Calculated properties

1. a shorted capacitor of tetragonal (P4mm) BaTiO3 (001) between Fe(001) electrodes, 17 cation planes thick, ending in BaO, bcc Fe strained to fit the film, abrupt single-domain model: RPBE on r2SCAN+rVV10 geometries (remark: not checked against measurements; sensitive to the k-mesh; carriers spilled into the film in r2SCAN+rVV10, so barriers and fields reflect a pinned band edge, not the interface) internal electric field along the film normal (positive along the polarization) -0.1 MV/cm
2. amorphous InGaZnO4 of low density (4.75 g/cm³), hydroxyl's O at interstitial H (charge +1): r2SCAN with a full core hole (remark: such values missed their lab check; a learned potential made the glass; some sites include a lasting rearrangement of the glass) center of gravity of the O K-edge absorption between 528 and 548 eV, averaged over the 3 sites with 2 In and 1 Zn nearest neighbors (1 eV broadening, calibrated against the experimental ZnO peak) 538.86 eV, center of gravity of the O K-edge absorption between 528 and 548 eV, averaged over the 6 sites with 1 In and 2 Zn nearest neighbors (1 eV broadening, calibrated against the experimental ZnO peak) 539.28 eV, shift in the O K-edge absorption threshold from that of the same atom with no defect, average of 16 sites 1.91 eV, minimum signed shift among 16 sites of the O K-edge NEXAFS onset from that of the same atom in the defect-free cell 1.10 eV, highest value over 16 sites of the oxygen K-edge X-ray absorption onset shift, referenced to the same atom without the defect 2.60 eV, site-to-site variation in the shift of the oxygen K-edge onset (1σ, 16 sites) 0.51 eV
3. molybdenum disilicide (I4/mmm), off-center N_Si: r2SCAN Ω_rel (supercell size: 225 sites) -1.0 Å3, separation between the defect atom and its nearest Si neighbour 1.75 Å, N defect-atom offset from the site center, Δr 1.03 Å, Q_Bader(N), defect atom -1.79 e
4. indium zinc oxide (amorphous, 1 In per 1 Zn), Zn atom (with a share of the trapped electrons; neighbours O at 1.90, 1.94 and 1.97 Å; nearest metal Zn at 3.04 Å; 2.55 Å from the defect) at an O vacancy (charge 0; the missing O was bonded to 3 In and 1 Zn; nearest metals In at 2.0 Å, In at 2.4 Å, Zn at 2.6 Å, In at 2.8 Å and Zn at 3.4 Å): r2SCAN ΔSCF (remark: not checked against measurements; a learned potential made the glass) ΔEB(Zn 2p) with respect to the pristine-film Zn average 0.46 eV
5. product complex of the gas-phase protolysis RhCp(CO)2 + CH3OH → Rh(CH3O)(CO)2 + CpH, singlet: PBE0-D3(BJ)//ωB97X-D3(BJ) (remark: not checked against measurements) ΔH(298 K) relative to separated reactants 77.4 kJ/mol
6. the aqueous conversion of [Al(C4H2O4)(H2O)4]⁺ (octahedral, singlet, ligand bound by 2 carboxyl O) to [Al(C4H2O4)(H2O)5]⁺ (octahedral, singlet, ligand bound by 1 carboxyl O), balanced by liquid water; ligand, in any protonation state: maleate: ωB97M-V/SMD//B3LYP-D4 with 12 explicit outer waters and a learned potential's vibrations (remark: not checked against measurements; unsure by about 10 kJ/mol) standard-state Gibbs free energy change (25 °C) 3.0 kJ/mol
7. bond scission of adsorbed CHCHCHCHCCH that gives CHCCHCHCCH* and H* on molybdenum (111): harmonic transition-state theory on RPBE//rev-vdW-DF2 log10 k_fwd (s⁻¹) at 200 °C 9.9, log10 k_fwd (s⁻¹) at 300 °C 10.4, log10 k_fwd (s⁻¹) at 400 °C 10.8, log10 of the reverse rate constant in s⁻¹ at 300 °C, per site at unit coverages 2.0
8. hydroxylated α-Al2O3(0001), with 15.3 bridging OH per nm², etch step *Al + *OH + HCl(g) + H2O(g) → *Al-Cl + H2O(g) + H2O(g) (HCl turning OH into H2O, with H2O as the proton's relay), 1.37 nm² cell: HSE06-D3(BJ)//r2SCAN+rVV10 (remark: not checked against measurements) ΔEr from isolated reactants to desorbed products 0.19 eV, E(adsorbed products) − E(separated reactants) -0.86 eV, ΔE_des for both gaseous products 1.05 eV
9. the gas-phase ligand exchange MoH2Cp2 + SiH2Cl2 → MoHCp2Cl + SiH3Cl: ωB97M-V//ωB97X-D3(BJ) (remark: not checked against measurements) H(products) − H(reactants) at 298 K 34.0 kJ/mol, reaction Gibbs free energy (T = 100 °C, p = 1 bar) 35.0 kJ/mol, reaction Gibbs free energy (T = 200 °C, p = 1 bar) 35.5 kJ/mol, reaction Gibbs free energy (T = 300 °C, p = 1 bar) 36.0 kJ/mol, reaction Gibbs free energy (T = 400 °C, p = 1 bar) 36.6 kJ/mol
10. complex of one oxygen vacancy and 2 hydrogen atoms near the m-HfO₂(001)/a-SiO₂ interface, 1.5 Å into the monoclinic HfO2 from interface 1: r2SCAN (remark: one site in one model; the passivant doesn't stay bonded at the defect; includes a wider rearrangement of the stack; its depth differs with its charge; the same calculation in HSE06 missed its lab check) (+4/+2) charge transition level above the VBM of monoclinic HfO₂ 1.41 eV
11. reaction Ti(N(CH3)2)2Cl* + AlH(CH3)2Cl* → Ti(N(CH3)2)2(CH3)Cl* + AlH(CH3)Cl* on Al-terminated γ-TiAl(110): rev-vdW-DF2 (remark: this method puts whole depositions too far uphill; a bond is so stretched that an adsorbate may be little more than its pieces) reaction energy at infinite separation of the adsorbed species 0.00 eV
12. surface step cyclo[CH₂CHCHCHCH₂CHCHCH]* → cyclo[CH₂CHCHCHCHCHCHCH]* + H* on the Al-terminated θ-CuAl₂(001) surface: harmonic transition-state theory on RPBE//rev-vdW-DF2 log10 k_fwd (s⁻¹) at 200 °C 2.6, log10 k_fwd (s⁻¹) at 300 °C 4.6, log10 k_fwd (s⁻¹) at 400 °C 5.9, log10 of the reverse rate constant in s⁻¹ at 300 °C, per site at unit coverages 7.1
13. RhSi (P213), randomly placed Rh atoms on Si sites, 6.2 per 100 lattice sites, or 12% of the Si sites: PBEsol electronic density of states at the Fermi energy, N(EF) 0.50 states/(eV atom)
14. a free-standing (-101) film of 8 cation layers cut from monoclinic (P21/c) ZrO2, with 3 × (O added as a peroxide) on each face per 35 Å² cell: r2SCAN+rVV10 (remark: not checked against measurements) mean metal–ligand bond distance ⟨d⟩ in metal layer 1 numbered from the surface and averaged over the two faces 2.157 Å, mean metal–ligand bond distance ⟨d⟩ in metal layer 2 numbered from the surface and averaged over the two faces 2.153 Å, mean metal–ligand bond distance ⟨d⟩ in metal layer 3 numbered from the surface and averaged over the two faces 2.142 Å, mean metal–ligand bond distance ⟨d⟩ in metal layer 4 numbered from the surface and averaged over the two faces 2.143 Å
15. Mo(CO)(a) → Mo(a) + CO(a) on the Mo₅Si₃(110) surface terminated by Si: r2SCAN+rVV10//rev-vdW-DF2 (remark: this method puts whole depositions too far uphill) reaction energy at infinite separation of the adsorbed species 0.87 eV
16. cubic diamond (carbon), arsenic–vacancy pair (As(C)–v(C)), charge +1, spin 1, about D3d symmetry, nucleus: C with 4 C at 1.53 to 1.55 Å, 2.44 Å from the atom with the most spin, mean of 12 alike: HSE06 principal ¹³C hyperfine coupling constant of smallest magnitude 2.05 MHz, ¹³C hyperfine tensor eigenvalue with the second-largest absolute value 2.20 MHz, largest-magnitude principal value of the ¹³C hyperfine tensor 6.38 MHz, core spin-polarisation contribution to the ¹³C Fermi contact term -1.48 MHz
17. interstitial O in amorphous In-Zn-O with an In/Zn atomic ratio of 1/3, at a site where it rests at charge 0 as a peroxide ion, with O bonded to Zn at 1.98 Å, In at 2.18 Å, and O bonded to Zn at 1.94 Å, Zn at 2.08 Å, In at 2.27 Å: DD-PBE0 (remark: a learned potential made the glass; not checked against measurements, and a related check on crystals missed; a single hole may be bound too weakly; one site in one model) (2-/1-) double acceptor level below the conduction band 1.39 eV, (2-/1-) double acceptor level above the valence band 1.39 eV
18. the gas-phase reaction SiMeCl3 + NH3 → SiCl3(NH2) + CH4: r2SCAN-D4//PBE0-D3(BJ) (remark: not checked against measurements; the barrier from the reactants' complex may be much higher) Δ‡H (one step, 298 K, from separated reactants) 190.0 kJ/mol
19. asymmetric 71° grain boundary (0 0 1)/(-2 0 1) in δ-Ni2Si: r2SCAN radius of the largest empty sphere, measured to the nearest nucleus 1.96 Å
20. O adatom (on Se face) on free-standing Janus 2H-MoSSe monolayer: r2SCAN+rVV10 equilibrium charge state at midgap 0.00 e
21. cleavage of chlorine from surface-bound SiBr₃Cl, with SiBr₃ and Cl both staying adsorbed, on Mo₃Si(110) terminated by silicon: rev-vdW-DF2 (remark: not checked against measurements) reaction energy at infinite separation of the adsorbed species -1.42 eV
22. electron-induced loss of a singly charged fluorine cation from gas-phase FSO₃H leaving neutral SO₂(OH) and 2 free electrons, parent molecule: fluorosulfonic acid: CCSD(T)//ωB97X-D3(BJ) (remark: not checked against measurements) thermochemical threshold Eth(0 K) 21.90 eV
23. Ru(0001) surface with a 1/4 ML p(2×2) oxygen adlayer in hcp hollow sites, surface Ru atom (bonded to 2 H, O and 9 Ru; 1.1 Å below the adsorbate-free surface's top heavy atom) beside reacted AsH3 (split into As (on Ru) and 3 × H (on Ru)), coverage 0.99 per nm²: r2SCAN on r2SCAN+rVV10 geometries (remark: other products may be lower) net Bader charge of the ruthenium atom in the ground state 0.33 e, net Bader charge of the core-ionized ruthenium atom, core-hole charge included 0.01 e
24. hydroxylated m-HfO₂(001) with 7.6 bridging OH/nm², band of the bend of OH bonded to two Hf (mixed with the skeletal bend at OH bonded to two Hf; antisymmetric Hf-O stretch of OH bonded to two Hf; the 5th highest in wavenumber of 5 such; one mode per cell) at the reacting site after the step O-H* + HfCl4 → O-HfCl3* + HCl, 1.1 nm² cell: PBEsol (remark: not checked against measurements; the product may have lower forms; less sure, as it couples to atoms that were held) infrared intensity I⊥ (per cell, field perpendicular to the surface plane) 2.9 km/mol